First-principles data

NdNaO₂ (I4₁/amd, tetragonal) was studied in r²SCAN, where its B0 equals 93 GPa.